{"compound": "CdLi₂O₂", "space_group": "No. 164", "method": "Boltzmann equation in r2SCAN", "share of the lattice thermal conductivity that is tunnelling between modes at 300 K by the Boltzmann equation in r2SCAN [%]": 5.64, "ratio of the best direction's lattice thermal conductivity to the worst's at 300 K by the Boltzmann equation in r2SCAN": 1.31, "lattice thermal conductivity in its worst direction at 300 K by the Boltzmann equation in r2SCAN [W/(m K)]": 5.46, "mean width of the phonons, as a share of their frequency, at 300 K by the Boltzmann equation in r2SCAN [%]": 3.63, "mean lattice thermal conductivity in r2SCAN at 300 K [W/(m K)]": 6.59}
{"compound": "NbZrB₂", "space_group": "No. 38", "method": "phonons alone in r2SCAN, at 300 K", "mean free path of electrons at 300 K in r2SCAN, with any correction for spin-orbit coupling [nm]": 8.8, "phonon-limited resistivity at 300 K [μΩ cm]": 15.31}
{"compound": "HgCu₄Sc", "space_group": "No. 216", "method": "r2SCAN", "shear modulus [GPa]": 60, "Young's modulus [GPa]": 155}
{"compound": "rutile palladium dioxide", "method": "r2SCAN", "formation energy [eV per atom]": -0.41}
{"compound": "ZrLu₂O₅", "space_group": "No. 63", "method": "Boltzmann equation in r2SCAN", "share of the lattice thermal conductivity that is tunnelling between modes at 300 K by the Boltzmann equation in r2SCAN [%]": 2.36, "ratio of the best direction's lattice thermal conductivity to the worst's at 300 K by the Boltzmann equation in r2SCAN": 1.60, "lattice thermal conductivity in its worst direction at 300 K by the Boltzmann equation in r2SCAN [W/(m K)]": 8.69, "mean width of the phonons, as a share of their frequency, in r2SCAN at 300 K [%]": 1.7, "mean lattice thermal conductivity at 300 K by the Boltzmann equation in r2SCAN [W/(m K)]": 11.79}
{"compound": "BeGeN2", "space_group": "Pna21", "method": "G₀W₀@r2SCAN", "complexity factor of the electrons by G0W0": 1, "electron mass by G0W0, in the lightest direction [mₑ]": 0.33, "electron mass by G0W0, in the heaviest direction [mₑ]": 0.37, "assured complexity factor of the electrons by G0W0": 1, "assured density-of-states mass of the electrons by G0W0 [mₑ]": 0.34}
{"compound": "GaSm₃O₆(110) surface", "space_group": "No. 36", "method": "r2SCAN", "surface energy [J/m²]": 1.09}
{"compound": "PaCaF₆", "space_group": "No. 150", "method": "r2SCAN", "formation energy [eV per atom]": -4.14}
{"compound": "AgLa₃GeS₇", "space_group": "No. 173", "method": "r2SCAN", "electronic permittivity": 6.71, "lowest optical vibration at Γ [cm⁻¹]": 35, "highest vibration at Γ, with the longitudinal shift [cm⁻¹]": 429, "largest principal static permittivity": 16.2}
{"compound": "Pm₃TlTe₂", "space_group": "No. 15", "method": "r2SCAN+rVV10", "volume [Å³ per atom]": 31.3}
{"compound": "CdAgZr₂", "space_group": "No. 99", "method": "r2SCAN", "shear modulus [GPa]": 42, "Young's modulus [GPa]": 111}
{"compound": "ScTe₂", "space_group": "No. 164", "system": "temperature: 300", "method": "Boltzmann equation in r2SCAN+rVV10", "remark": "without scattering by electrons; metallic, and in good metals electrons carry most of the heat; the lattice part leaves out scattering by electrons, so may be too high", "mean lattice thermal conductivity in r2SCAN with dispersion forces at 300 K [W/(m K)]": 4.93, "lattice thermal conductivity in its worst direction at 300 K by the Boltzmann equation in r2SCAN [W/(m K)]": 1.46, "ratio of the best direction's lattice thermal conductivity to the worst's at 300 K by the Boltzmann equation in r2SCAN": 4.55}
{"compound": "Y₂CO", "space_group": "No. 166", "method": "HSE06", "calculated least direct gap [eV]": 0.62}
{"compound": "Mg4Ag2In5", "space_group": "P2/m", "method": "Meep, on r2SCAN", "contrast of the mask's dense lines [%]": 95.7, "mask's difference in best focus between two pitches [nm]": 21.1}
{"compound": "GaInZnTe₄", "space_group": "No. 82", "method": "r2SCAN", "lattice thermal conductivity along a at 300 K by the Boltzmann equation in r2SCAN [W/(m K)]": 4.67, "lattice thermal conductivity along b at 300 K by the Boltzmann equation in r2SCAN [W/(m K)]": 4.67, "lattice thermal conductivity along c at 300 K by the Boltzmann equation in r2SCAN [W/(m K)]": 4.01, "free path beyond which half of the heat is carried at 300 K by the Boltzmann equation in r2SCAN [nm]": 83.6, "mean lattice thermal conductivity with one isotope of each element at 300 K by the Boltzmann equation in r2SCAN [W/(m K)]": 4.53, "share of the heat-carrying phonons' scattering that is by four-phonon collisions at 300 K by the Boltzmann equation in r2SCAN [%]": 9.0}
{"compound": "Ti₉O₂N₄", "space_group": "No. 165", "method": "r2SCAN", "formation energy [eV per atom]": -1.85}